Computed values

LDA (VWN) predicts that a (001) slab of Ta4Mo (roughly 8 Å in thickness, corresponding to a {100} face of the cubic parent) has a density of states within about 0.2 eV of the Fermi energy of 0.967 states/eV per atom. PBEsol gives the (100) surface of La4Cu2O (space group I4/mmm) (12.3 Å film) a density of states within about 0.2 eV of the Fermi energy of 1.041 states/eV per atom. LDA (VWN) predicts that Mg3Zn2In (space group P4/mmm) has a density of states within about 0.2 eV of the Fermi energy of 0.339 states/eV per atom. PBEsol gives a (110) slab of WRh (approx. thickness: 8 Å, orientation: {100} (parent cubic basis), substitution: Co for outermost Rh) a density of states within about 0.2 eV of the Fermi energy of 1.147 states/eV per atom, a spin polarization around the Fermi energy of -20.90 % and a largest local spin magnetic moment μ_spin of 0.738 μ_B. LDA predicts that an ultrathin sheet of Mn2Ga2Se5 (space group P-3m1, trigonal) (thickness 1 layer) (remark: not the ground state) has a density of states within about 0.2 eV of the Fermi energy of 0.284 states/eV per atom and a largest local spin magnetic moment μ_spin of 4.077 μ_B. r²SCAN gives HfAuCuZn (space group F-43m, cubic) a density of states within about 0.2 eV of the Fermi energy of 0.336 states/eV per atom and a Fermi velocity averaged over the Fermi surface of 6.269 10⁵ m/s. PBEsol predicts that the (10-10) surface of Zr2Si (space group P-62m, hexagonal) (6.3 Å thick film) has a density of states within about 0.2 eV of the Fermi energy of 1.532 states/eV per atom. r²SCAN predicts that the (100) surface of W2RuNi (space group I4/mmm, tetragonal) (5.7 Å thick film) has a density of states within about 0.2 eV of the Fermi energy of 0.879 states/eV per atom. r²SCAN gives Pd2AgCu3 (space group P4/mmm, tetragonal) a density of states within about 0.2 eV of the Fermi energy of 0.228 states/eV per atom. HSE06 gives the (100) surface of WCoPt2 (space group I4/mmm, tetragonal) (7.5 Å thick film) a density of states within about 0.2 eV of the Fermi energy of 0.359 states/eV per atom, a spin polarization around the Fermi energy of -21.08 % and a largest local spin magnetic moment μ_spin of 2.106 μ_B. LDA gives a (10-10) slab of Hf2ZnC (≈8-Å-thick layer with the outermost Zn substituted by Sn, indices in the ordered crystal's lattice basis) (remark: doubtful) a density of states within about 0.2 eV of the Fermi energy of 0.542 states/eV per atom. r²SCAN+SOC gives the (10-10) surface of Hf2TiAl3 (space group P63/mmc, hexagonal) (9.2 Å thick film) a density of states within about 0.2 eV of the Fermi energy of 0.907 states/eV per atom.